DFT results

Crystal  Space group  Case  Functional  Result  experimental value
Sr3Au4Sn4  Immm  -  r2SCAN  mass per unit volume 8.59 g/cm3; decomposition energy ΔEd (compound minus competing phases) 46 meV/atom; energy of cohesion 3.58 eV atom⁻¹; DOS at the Fermi level 0.40 per eV per atom  -
NiAuBi2  P-3m1, #164  -  r2SCAN  bulk modulus B 89 GPa  -
MgZn2Se3  Imm2  temperature: 300, mass of: Mg, mass: 1.0  Boltzmann equation in r²SCAN+rVV10, with Mg's mass set to 1  relative coherence contribution to the lattice thermal conductivity at 300 K (BTE, r2SCAN, one element's mass changed) 0.71 %; four-phonon scattering fraction for heat-carrying modes at 300 K from the Boltzmann transport equation with r2SCAN and an altered atomic mass for one element 12.8 %; Λ50 at 300 K (phonon BTE, r2SCAN, mass of one element changed) 154.0 nm; κL along a at 300 K (BTE, r2SCAN, one element's mass modified) 14.70 W/(m·K); b-axis lattice thermal conductivity at 300 K (BTE, r2SCAN) with the atomic mass of one element changed 12.04 W/(m·K); κph ∥ c (300 K, phonon BTE, DFT-r2SCAN, modified mass for one element) 12.29 W/(m·K)  -
Ti3ON3  I-43m, #217  -  r²SCAN, harmonic  minimum optical phonon frequency at q = 0 (r2SCAN, imaginary given as negative) 96 cm-1; ω_max(Γ) (r2SCAN, no LO-TO splitting) 650 cm-1; lowest wavenumber of the cell-doubling phonons calculated with r2SCAN (negative if imaginary) 88 cm-1; largest-magnitude imaginary frequency in the r2SCAN phonon spectrum (shown as negative, 0 if none) 0 cm-1; upper limit of the r2SCAN phonon spectrum 683 cm-1; ⟨ωph⟩ (r2SCAN) 402 cm-1  -
ordered Mg0.5Hg0.5Te  I-42d, #122  temperature: 300  r²SCAN+rVV10  r2SCAN BTE lattice thermal conductivity along c at 300 K 0.68 W/(m·K)  -
Ag2AsSe3  P-1, #2  -  r2SCAN  modulus of rigidity (G) 9 GPa; Young's modulus E 25 GPa  -
Sr2CeO4  Pbam, #55  -  r2SCAN  modulus of rigidity (G) 50 GPa; Young's modulus E 129 GPa  -
Ta6W3Re  P2_1/m, #11  -  r2SCAN  V/N 16.9 Å³/atom  -
BaLaF5  C2/c  -  HSE06, on the structure from r²SCAN  electronic contribution to the relative permittivity at the HSE06 level 2.38  -
Na2ZnRhO4  P2/m, #10  -  r2SCAN  maximum local moment m_max 0.45 μ_B; saturation magnetic polarisation Js 0.14 T; magnetic energy difference ΔE = E_other − EFM (lowest-energy other order) 4 meV per magnetic atom  -
AgZnGaS3  Cm, #8  -  AMSET without the carriers' screening of phonons (r²SCAN's bands fitted to HSE06's, with spin-orbit coupling)  hole mobility at 300 K (AMSET) 20 cm²/Vs; p-type PF_max (AMSET, 300 K) 5.82 μW/(cm K²); Seebeck coefficient calculated with AMSET at 300 K and a hole concentration of 10¹⁹ cm⁻³ 378 uV/K; second-best-axis μp at 300 K computed with AMSET 8 cm²/Vs; inverse hole lifetime due to polar phonons in the impurity-free crystal at 300 K 76.8 per ps; fraction of hole scattering due to polar phonons in the pure crystal at 300 K 88 %  -
GaAs  -  -  HSE06  calculated lowest direct bandgap 1.36 eV; bandgap calculated with spin–orbit coupling (SOC) 1.24 eV  band gap = 1.43 eV (zincblende), band gap = 1.43 eV (sphalerite, at Γ)